Calculated properties

With HSE06@PBE, we obtain for a sheet of ZnBr2 a calculated direct gap E_g,dir of 4.989 eV. With r2SCAN, we obtain for Tl₂HCl in P4/mmm a calculated direct gap E_g,dir of 1.631 eV. Calculations on NaBiHf₂O₆ in C2/m with TASK yield a calculated direct gap E_g,dir of 4.747 eV. Calculations on Al₂InAs₃ in Cmc2₁ (uniaxial strain ε = -1.5% along [001]) with optB88-vdW yield a calculated direct gap E_g,dir of 1.228 eV.